Simulation summary

crystal	system	method	remark	result
gaseous CHFI2	name: fluorodiiodomethane	ωB97M-V without VV10//ωB97X-D3(BJ)	-	magnitude of the dipole moment 1.04 D
isolated neutral Rb–Ir atom pair	lowest electronic state found, positive if the Ir end is positive	scalar-relativistic r2SCAN	-	dipole moment μ at an interatomic distance of 0.8 Å 0.17 D; dipole moment μ at an interatomic distance of 0.9 Å -0.62 D; dipole moment μ at an interatomic distance of 1 Å -0.14 D; dipole moment μ at an interatomic distance of 1.1 Å 0.37 D; dipole moment μ at an interatomic distance of 1.2 Å 0.55 D; dipole moment μ at an interatomic distance of 1.3 Å 0.43 D
gaseous Hf(vinyl)(OMe)3	-	PBE0-D3(BJ)	-	magnitude of the dipole moment 1.90 D; highest occupied molecular orbital (HOMO) energy -7.19 eV; theoretical H-L gap 6.84 eV; zero-point correction 433.3 kJ/mol; S°(298 K) 536 J/(mol K); harmonic IR peak position of the most intense band 1224 1/cm
gaseous TiEt4	-	PBE0-D3(BJ)	-	magnitude of the dipole moment 0.06 D; highest occupied molecular orbital (HOMO) energy -6.84 eV; theoretical H-L gap 5.69 eV; zero-point correction 663.8 kJ/mol; S°(298 K) 551 J/(mol K); harmonic IR peak position of the most intense band 3021 1/cm
gaseous Ni(vtms)(CO)3	vtms: vinyltrimethylsilane	PBE0-D3(BJ)	-	magnitude of the dipole moment 2.01 D; highest occupied molecular orbital (HOMO) energy -6.99 eV; theoretical H-L gap 6.02 eV; zero-point correction 471.8 kJ/mol; S°(298 K) 572 J/(mol K); harmonic IR peak position of the most intense band 2119 1/cm
gaseous ZrCp(OtBu)3	-	PBE0-D3(BJ)	-	magnitude of the dipole moment 0.38 D; highest occupied molecular orbital (HOMO) energy -6.70 eV; theoretical H-L gap 6.40 eV; zero-point correction 1208.5 kJ/mol; S°(298 K) 751 J/(mol K); harmonic IR peak position of the most intense band 1062 1/cm
gaseous WO2H	name: hydridodioxotungsten	ωB97M-V without VV10//ωB97X-D3(BJ)	-	magnitude of the dipole moment 3.56 D
gaseous SiF2(OiPr)	name: difluoro(isopropoxo)silicon	ωB97M-V without VV10//ωB97X-D3(BJ)	-	magnitude of the dipole moment 2.72 D
isolated neutral Mg–La atom pair	lowest electronic state found, positive if the La end is positive	scalar-relativistic r2SCAN	-	dipole moment μ at an interatomic distance of 0.6 Å 3.04 D; dipole moment μ at an interatomic distance of 0.7 Å 1.80 D; dipole moment μ at an interatomic distance of 0.8 Å 3.45 D; dipole moment μ at an interatomic distance of 0.9 Å 4.40 D; dipole moment μ at an interatomic distance of 1 Å 4.77 D; dipole moment μ at an interatomic distance of 1.1 Å 4.61 D
isolated neutral Mo–W atom pair	lowest electronic state found, positive if the W end is positive	scalar-relativistic r2SCAN	-	dipole moment μ at an interatomic distance of 0.8 Å -0.11 D; dipole moment μ at an interatomic distance of 0.9 Å -0.40 D; dipole moment μ at an interatomic distance of 1 Å -0.49 D; dipole moment μ at an interatomic distance of 1.1 Å -0.55 D; dipole moment μ at an interatomic distance of 1.2 Å -0.63 D; dipole moment μ at an interatomic distance of 1.3 Å -0.82 D
isolated neutral Re–Bi atom pair	lowest electronic state found, positive if the Bi end is positive	scalar-relativistic r2SCAN	-	dipole moment μ at an interatomic distance of 0.45 Å -1.20 D; dipole moment μ at an interatomic distance of 0.5 Å -0.05 D; dipole moment μ at an interatomic distance of 0.6 Å 2.37 D; dipole moment μ at an interatomic distance of 0.7 Å 2.78 D; dipole moment μ at an interatomic distance of 0.8 Å 2.78 D; dipole moment μ at an interatomic distance of 0.9 Å 2.37 D
gaseous Hf(C17H29)(C7H7) (C17H29 has SMILES CC(C)c1c[c-](C(C)C)c(C(C)C)c1C(C)C, C7H7 has SMILES C1=CC=C[CH-]C=C1)	from the crystal with space group P21/c, 4 formula units per primitive cell, hypothetical packing copied from the Zr analogue	rev-vdW-DF2	-	net dipole moment 3.04 D; average length of the Hf–C bonds 2.385 Å
gaseous TaBr4	-	PBE0-D3(BJ)	-	μ_D 0.00 D; highest occupied molecular orbital energy -5.66 eV; theoretical H-L gap 2.41 eV; vibrational zero-point energy 8.4 kJ/mol; S°(298 K) 417 J/(mol K)
an isolated pair of neutral Ar and Os atoms	lowest electronic state found, positive if the Os end is positive	scalar-relativistic r2SCAN	-	dipole moment μ at an interatomic distance of 0.7 Å 0.86 D; dipole moment μ at an interatomic distance of 0.8 Å 2.80 D; dipole moment μ at an interatomic distance of 0.9 Å -0.03 D; dipole moment μ at an interatomic distance of 1 Å -0.30 D; dipole moment μ at an interatomic distance of 1.1 Å 0.44 D; dipole moment μ at an interatomic distance of 1.2 Å 0.62 D
isolated neutral Mo–In atom pair	lowest electronic state found, positive if the In end is positive	scalar-relativistic r2SCAN	-	dipole moment μ at an interatomic distance of 1.4 Å -4.34 D; dipole moment μ at an interatomic distance of 1.5 Å -2.65 D; dipole moment μ at an interatomic distance of 1.6 Å -2.56 D; dipole moment μ at an interatomic distance of 1.8 Å -2.23 D; dipole moment μ at an interatomic distance of 2 Å -0.72 D; dipole moment μ at an interatomic distance of 2.2 Å -0.89 D
gaseous GeMeBr3	name: tribromo(methyl)germane	ωB97M-V without VV10//ωB97X-D3(BJ)	-	magnitude of the dipole moment 2.33 D
gaseous TeMe2	-	PBE0-D3(BJ)	-	magnitude of the dipole moment 1.35 D; highest occupied molecular orbital (HOMO) energy -5.67 eV; theoretical H-L gap 5.10 eV; zero-point correction 191.9 kJ/mol; S°(298 K) 313 J/(mol K); harmonic IR peak position of the most intense band 1459 1/cm
isolated neutral Kr–Rb atom pair	lowest electronic state found, positive if the Rb end is positive	scalar-relativistic r2SCAN	-	dipole moment μ at an interatomic distance of 0.3 Å -0.42 D; dipole moment μ at an interatomic distance of 0.35 Å -0.63 D; dipole moment μ at an interatomic distance of 0.4 Å 0.23 D; dipole moment μ at an interatomic distance of 0.45 Å 0.18 D; dipole moment μ at an interatomic distance of 0.5 Å -1.96 D; dipole moment μ at an interatomic distance of 0.6 Å 0.43 D
isolated neutral Te–I atom pair	lowest electronic state found, positive if the I end is positive	scalar-relativistic r2SCAN	-	dipole moment μ at an interatomic distance of 0.8 Å -0.37 D; dipole moment μ at an interatomic distance of 0.9 Å 0.20 D; dipole moment μ at an interatomic distance of 1 Å 0.53 D; dipole moment μ at an interatomic distance of 1.1 Å 0.80 D; dipole moment μ at an interatomic distance of 1.2 Å 0.98 D; dipole moment μ at an interatomic distance of 1.3 Å 1.09 D
isolated neutral As–Pb atom pair	lowest electronic state found, positive if the Pb end is positive	scalar-relativistic r2SCAN	-	dipole moment μ at an interatomic distance of 0.8 Å -0.99 D; dipole moment μ at an interatomic distance of 0.9 Å -0.62 D; dipole moment μ at an interatomic distance of 1 Å -0.42 D; dipole moment μ at an interatomic distance of 1.1 Å -0.19 D; dipole moment μ at an interatomic distance of 1.2 Å 0.03 D; dipole moment μ at an interatomic distance of 1.3 Å 0.23 D
gaseous [GaMe2(NEtMe)]2	-	PBE0-D3(BJ)	-	magnitude of the dipole moment 0.49 D; highest occupied molecular orbital (HOMO) energy -6.65 eV; theoretical H-L gap 6.32 eV; zero-point correction 966.4 kJ/mol; S°(298 K) 654 J/(mol K); harmonic IR peak position of the most intense band 3125 1/cm
gaseous Si(nPr)F3	-	PBE0-D3(BJ)	-	magnitude of the dipole moment 2.68 D; highest occupied molecular orbital (HOMO) energy -9.43 eV; theoretical H-L gap 9.11 eV; zero-point correction 272.4 kJ/mol; S°(298 K) 381 J/(mol K); harmonic IR peak position of the most intense band 964 1/cm
gaseous FeI(CO)4	name: tetracarbonyliodoiron	ωB97M-V without VV10//ωB97X-D3(BJ)	-	magnitude of the dipole moment 3.15 D
gaseous MoCl(PMe3)	name: chloro(trimethylphosphine)molybdenum	ωB97M-V without VV10//ωB97X-D3(BJ)	-	magnitude of the dipole moment 8.34 D
isolated neutral Be–F atom pair	lowest electronic state found, positive if the F end is positive	scalar-relativistic r2SCAN	-	dipole moment μ at an interatomic distance of 0.6 Å 1.69 D; dipole moment μ at an interatomic distance of 0.7 Å 1.06 D; dipole moment μ at an interatomic distance of 0.8 Å 0.77 D; dipole moment μ at an interatomic distance of 0.9 Å 0.49 D; dipole moment μ at an interatomic distance of 1 Å 0.19 D; dipole moment μ at an interatomic distance of 1.1 Å -0.15 D
isolated neutral Ne–Rb atom pair	lowest electronic state found, positive if the Rb end is positive	scalar-relativistic r2SCAN	-	dipole moment μ at an interatomic distance of 0.5 Å 3.27 D; dipole moment μ at an interatomic distance of 0.6 Å 2.57 D; dipole moment μ at an interatomic distance of 0.7 Å 0.74 D; dipole moment μ at an interatomic distance of 0.8 Å 1.38 D; dipole moment μ at an interatomic distance of 0.9 Å 1.20 D; dipole moment μ at an interatomic distance of 1 Å 0.76 D
gaseous Ge(OAc)2	-	PBE0-D3(BJ)	-	magnitude of the dipole moment 1.69 D; highest occupied molecular orbital (HOMO) energy -7.33 eV; theoretical H-L gap 6.70 eV; zero-point correction 270.3 kJ/mol; S°(298 K) 435 J/(mol K); harmonic IR peak position of the most intense band 1485 1/cm
gaseous Ta(NMe2)	name: (dimethylamido)tantalum	ωB97M-V without VV10//ωB97X-D3(BJ)	-	magnitude of the dipole moment 1.40 D
gaseous IrH(acac)(CH3)(CO)2	acac: acetylacetonate	ωB97X-D3(BJ)	a species has a lower, rearranged form	permanent electric dipole moment (μ) 2.68 D
gaseous Si(NHMe)(OMe)3	-	PBE0-D3(BJ)	-	magnitude of the dipole moment 1.11 D; highest occupied molecular orbital (HOMO) energy -6.83 eV; theoretical H-L gap 6.62 eV; zero-point correction 482.4 kJ/mol; S°(298 K) 492 J/(mol K); harmonic IR peak position of the most intense band 1150 1/cm
gaseous Mo(EtCp)2	name: bis(ethylcyclopentadienyl)molybdenum	ωB97M-V without VV10//ωB97X-D3(BJ)	-	magnitude of the dipole moment 0.89 D
isolated neutral Rh–Sb atom pair	lowest electronic state found, positive if the Sb end is positive	scalar-relativistic r2SCAN	-	dipole moment μ at an interatomic distance of 0.8 Å 2.06 D; dipole moment μ at an interatomic distance of 0.9 Å 1.01 D; dipole moment μ at an interatomic distance of 1 Å 0.82 D; dipole moment μ at an interatomic distance of 1.1 Å 1.65 D; dipole moment μ at an interatomic distance of 1.2 Å 0.48 D; dipole moment μ at an interatomic distance of 1.3 Å 0.17 D